Ru(0001)-p(2×2)-O (θ = 1/4, hcp sites), surface Ru atom (bonded to 9 Ru, and to Cl of the adsorbate; 1.2 Å below the adsorbate-free surface's top heavy atom; one of 4 alike) beside reacted SnCl4 (split into Cl3Sn (on O and Ru) and Cl (on Ru)), coverage = 0.99/nm2; RPBE ΔSCF on r²SCAN+rVV10 geometries (remark: its lab check passed, but had no case like this; other products may be lower); binding energy Eb of the ruthenium 3d5/2 level with respect to the Fermi energy after calibration to one experimental line: 279.71 eV; ΔBE(Ru 3d5/2) vs. the substrate peak: -0.29 eV
bare RuAl(110), surface Ru atom (bonded to 6 Al and 4 Ru, and to C of the adsorbate; 0.1 Å above the adsorbate-free surface's top heavy atom; one of 2 alike) beside intact adsorbed CoCp(CO)2, coverage 1.00 per nm²; RPBE ΔSCF on r²SCAN+rVV10 geometries (remark: its lab check passed, but had no case like this; its calibration, in a metal, may not carry over); binding energy Eb of the ruthenium 3d5/2 level with respect to the Fermi energy after calibration to one experimental line: 279.12 eV